Simulation summary

Task: estimate the MS-B86bl result for Hf substituting for Zr (site 1 of 2) in Zr3Ir2NiZnAl2 in Cm (1 in 9).
Answer: near-Fermi-level density of states (DOS, window half-width ≈ 0.4 eV) 0.563 states/eV per atom

Q: What does mBEEF give for the MoLu₂O₆ (101) surface in I4̄2m (film thickness 15.4 Å)?
A: The E_vac − E_VBM is 7.01 eV.

Task: estimate the rev-vdW-DF2 result for AlIn₂N₂As in Imm2 (remark: doubtful: it includes the strain energy of another functional's geometry).
Answer: enthalpy of formation -0.30 eV/atom

Q: What does HISS give for the point defect Pd_{Ni}⁰ in Ni₄PdSc in F4̄3m (simulation box of 24 atoms)?
A: The near-Fermi-level density of states (DOS, window half-width ≈ 0.4 eV) is 0.581 states/eV per atom.

Task: estimate the HSE06 result for Zr substituting for Sc (6-fold site) in Sc7Cl12 in R-3 (1 in 14).
Answer: substitution energy E_sub 1.18 eV

Q: What does HSEsol+SOC give for the double perovskite La₂LiSbO₆ (010) surface (film thickness 8.6 Å)?
A: The E_vac − E_VBM is 6.53 eV.

Task: estimate the HSE06 result for the HgAgSI (010) surface in P2₁2₁2₁ (film thickness 7.6 Å).
Answer: avg. NN distance rNN 2.509 angstrom, film thickness measured between the outermost atomic centers 6.088 angstrom and smallest interatomic separation 2.343 angstrom

Q: What does PBEsol give for the B20 iron monosilicide (001) surface (film thickness 8.8 Å) (remark: doubtful)?
A: The work function is 4.56 eV.

Task: estimate the PBEsol result for the AlAg₂ (100) surface in C2/m (film thickness 19.8 Å).
Answer: near-Fermi-level density of states (DOS, window half-width ≈ 0.2 eV) 0.292 states/eV per atom

Q: What does r2SCAN give for the (100) surface of NbRuAu in Cmcm (9.2 Å film)?
A: The γ_surf is 2.15 J m-2.

Task: estimate the PBEsol result for BaAgSn in P213.
Answer: volume per atom 31.9 Å³/atom

Q: What does HSE12 give for the point defect Bi_{Sn} in Sn₃Au₄ in I4̄3d (substitution level 1/12)?
A: The near-Fermi-level density of states (DOS, window half-width ≈ 0.4 eV) is 0.300 states/eV per atom.